{"formula": "HfPtSi", "sg": "F4̄3m, cubic", "case": "(111) plane strained biaxially by +1.5%, remaining dimensions unchanged", "xc": "PBE0@PBE", "calculated minimum direct band gap [eV]": 3.317}